DFT results

GFN1-xTB (tight binding) run on ZrSi3C4 (P-4m2, tetragonal) finished: CBM effective mass = 0.83 m_0
WC run on Rb4AuCl3 (Cmmm, orthorhombic) (remark: doubtful) finished: CBM effective mass = 0.91 m_0
PBEsol run on CsMg2Cl5 (C2) finished: CBM effective mass = 0.44 m_0
r2SCAN run on BaTiAs2O8 (P-3m1, trigonal) (remark: doubtful) finished: CBM effective mass = 1.08 m_0
r2SCAN run on Au2CaGeSe2Te2 (C2, monoclinic) (remark: doubtful) finished: CBM effective mass = 0.66 m_0
r2SCAN run on CsLiS (P-6m2, hexagonal) finished: CBM effective mass = 0.36 m_0
HSE12s run on Mg2HfS3O (Cm, monoclinic) (remark: doubtful) finished: CBM effective mass = 1.53 m_0
mBJ run on ZnSnO3 (Amm2, orthorhombic) finished: CBM effective mass = 0.41 m_0
r²SCAN+rVV10 run on Sn4Si3Ge3 (Cm) (remark: doubtful: the gap is so narrow that the bands may be inverted) finished: CBM effective mass = 0.14 m_0
r²SCAN+rVV10 run on Sc2PbTiO6 (R3, rhombohedral) finished: CBM effective mass = 3.11 m_0
r2SCAN run on Cs2KRbAu2P2 (Pm) finished: CBM effective mass = 0.40 m_0
vdW-DF-cx run on BaPb2S3 (P-3m1, trigonal) finished: CBM effective mass = 0.24 m_0
r2SCAN run on K2SnGeTe4 (Fmm2) (remark: doubtful) finished: CBM effective mass = 0.35 m_0
PBEsol run on Cu2InAlO4 (P2/m, monoclinic) finished: CBM effective mass = 0.57 m_0
r2SCAN run on Rb2InScS4 (P-3m1, trigonal) finished: CBM effective mass = 0.96 m_0
r²SCAN+rVV10 run on KCu3O2 (P2, monoclinic) finished: CBM effective mass = 1.18 m_0
TASK run on NaRbSeO4 (I-4, tetragonal) finished: CBM effective mass = 0.97 m_0
r²SCAN+D4 run on Na2InGaH4 (Amm2, orthorhombic) (remark: doubtful) finished: CBM effective mass = 0.33 m_0
r²SCAN+D3(BJ) run on BiScSb2S6 (R3m) finished: CBM effective mass = 0.27 m_0
r2SCAN run on ZnCdAl3GaO8 (P-1, triclinic) finished: CBM effective mass = 0.31 m_0
HSE06 run on GaAlIn2Sb4 (Cm, monoclinic) finished: CBM effective mass = 0.04 m_0
rVV10 run on Hf2SnSSe5 (P3m1, trigonal) finished: CBM effective mass = 0.45 m_0
r2SCAN run on Sc2InAl2N5 (R3m, rhombohedral) finished: CBM effective mass = 0.52 m_0
PBEsol run on RbNaTeI6 (P312, trigonal) (remark: doubtful: two programs disagree under PBEsol) finished: CBM effective mass = 1.33 m_0